DFT results

rhombohedral ordered HgS0.5Te0.5 [R3m, no. 160], (11-20) facet, film 4.3 angstroms in thickness by LDA → mean nearest-neighbour (NN) spacing 2.519 Å, geometric slab thickness excluding atomic radii 2.991 Å, shortest nearest-neighbor distance 2.442 Å
rock-salt TiN [Fm-3m], (001) surface, 18.9 Å film by PBE (remark: doubtful: it includes the strain energy of another functional's geometry) → surface energy σ 1.32 J m-2
tetragonal Mg2LiNi3In2 [P-4m2, no. 115] by SevenNet-l3i5 (machine-learned potential) → transverse acoustic velocity v_T in polycrystalline form 1.930 km s⁻¹, Θ_D (elastic) 261.2 K
monoclinic ordered Sn0.375Ge0.625S0.375Se0.625 [Pm, no. 6] by r²SCAN → direction-averaged hole mass m_h (harmonic mean) 0.379 m0
β-GaSe [P63/mmc], sheet, 2 layers by LDA → cleavage energy E_cl 0.14 J m-2
HfZrSi2O8 [I-4m2], neutral H interstitial, 36-atom cell, from the pure elements by r²SCAN → ΔE_f 3.30 eV
rhombohedral ordered Ga0.5Al0.5P [R3m, no. 160], (11-20) facet, film 7.7 angstroms in thickness by PBEsol → ionization potential (IP) 5.59 eV
cubic ordered Ba0.5Sr0.5Zr0.5Ti0.5O3 [F-43m, no. 216] by PBEsol → B_0 174 GPa